First-principles data

[DFT-r2SCAN] Zr3Pt4 (R-3), (14-50) surface, ending in Pt over Zr: outward shift δz of outer Pt atoms with respect to mid-slab = -0.25 angstrom
[DFT-r2SCAN] Ti2GeN (P63/mmc), (10-10) slab, terminated by Ge (out of Ti2Ge), with 2 Ti (out of Ti2Ge) and 2 N beneath: outward shift δz of outer Ge atoms with respect to mid-slab = -0.05 angstrom
[DFT-r2SCAN] ThPS (P4/nmm), (100) slab, terminated by half a layer of ThPS, with ThPS beneath: outward shift δz of outer Th atoms with respect to mid-slab = -0.33 angstrom, outward shift δz of outer P atoms with respect to mid-slab = 0.15 angstrom, outward shift δz of outer S atoms with respect to mid-slab = -0.06 angstrom
[DFT-r2SCAN] ThAu2Si2 (I4/mmm), (103) slab, Au-terminated, with Si beneath: outward shift δz of outer Au atoms with respect to mid-slab = -0.32 angstrom
[DFT-r2SCAN] Ag2SiS3 (Cmc21), (110) slab, terminated by 2 S, with Si beneath: outward shift δz of outer S atoms with respect to mid-slab = 0.08 angstrom
[DFT-r2SCAN] CaCu2GaF8 (C2/m), (11-1) surface, ending in half a plane of Ca over F: outward shift δz of outer Ca atoms with respect to mid-slab = -0.68 angstrom
[DFT-r2SCAN] SrAl2O4 (P63), (10-10) surface, ending in 2 O over O: outward shift δz of outer O atoms with respect to mid-slab = -0.29 angstrom
[DFT-r2SCAN] BaBi2O5 (Cmcm), (010) slab, terminated by 3 O, with 2 Bi beneath: outward shift δz of outer O atoms with respect to mid-slab = -0.29 angstrom
[DFT-r2SCAN] Tb3Al2 (P42/mnm), (100) slab, terminated by half a layer of Tb, with 2 Al beneath: outward shift δz of outer Tb atoms with respect to mid-slab = -0.29 angstrom
[r2SCAN+rVV10] Pb3SnTe4 (P4/mmm), (111) slab, terminated by half a layer of SnTe, with PbTe beneath: outward shift δz of outer Te atoms with respect to mid-slab = -0.16 angstrom, outward shift δz of outer Sn atoms with respect to mid-slab = -0.35 angstrom
[DFT-r2SCAN] Ba3Zn5In2O11 (F-43m), (100) surface, ending in half a plane of Zn over Ba: outward shift δz of outer Zn atoms with respect to mid-slab = -0.64 angstrom
[DFT-r2SCAN] monoclinic wolframite-type CuWO4 (P2/c), (100) slab, terminated by half a layer of Cu, with O beneath: outward shift δz of outer Cu atoms with respect to mid-slab = -0.78 angstrom
[DFT-r2SCAN] B-V2O5 (C2/c), (100) surface, ending in O over V: outward shift δz of outer O atoms with respect to mid-slab = 0.38 angstrom
[DFT-r2SCAN] wurtzite BeTe, (10-10) slab, BeTe-terminated, with BeTe beneath: outward shift δz of outer Be atoms with respect to mid-slab = -0.55 angstrom, outward shift δz of outer Te atoms with respect to mid-slab = 0.12 angstrom
[DFT-r2SCAN] MgMnGe (P4/nmm), (001) slab, Mg-terminated, with Ge beneath: outward shift δz of outer Mg atoms with respect to mid-slab = -0.12 angstrom
[DFT-r2SCAN] Ba2Cu2O5 (Pna21), (100) slab, terminated by O (out of BaO), with Cu, Ba (out of BaO) and O beneath: outward shift δz of outer O atoms with respect to mid-slab = -0.70 angstrom
[DFT-r2SCAN] YFe2B2 (I4/mmm), (103) slab, Fe-terminated, with B beneath: outward shift δz of outer Fe atoms with respect to mid-slab = -0.16 angstrom
[DFT-r2SCAN] TlMo6S8 (R-3), (10-11) slab, terminated by half a layer of Tl, with S beneath: outward shift δz of outer Tl atoms with respect to mid-slab = -0.07 angstrom
[DFT-r2SCAN] YNiGa2 (Cmcm), (010) slab, Y-terminated, with 2 Ga beneath: outward shift δz of outer Y atoms with respect to mid-slab = -0.17 angstrom
[DFT-r2SCAN] SrMgB2O5 (P21/c), (10-1) surface, ending in O over half a plane of B4O4, O, O and Mg: outward shift δz of outer O atoms with respect to mid-slab = -0.84 angstrom
[DFT-r2SCAN] Ba2ZnF6 (I4/mmm), (116) slab, F-terminated, with half a layer of F and Ba beneath: outward shift δz of outer F atoms with respect to mid-slab = -0.32 angstrom
[DFT-r2SCAN] Mn2AlB2 (P4/mbm), (201) slab, B-terminated, with Mn beneath: outward shift δz of outer B atoms with respect to mid-slab = 0.03 angstrom
[DFT-r2SCAN] AgNi(SO4)2 (P-1), (10-2) slab, O-terminated, with O beneath: outward shift δz of outer O atoms with respect to mid-slab = -0.06 angstrom
[DFT-r2SCAN] Ce2NiGa10 (I4/mmm), (107) slab, Ga-terminated, with 2 Ga beneath: outward shift δz of outer Ga atoms with respect to mid-slab = -0.49 angstrom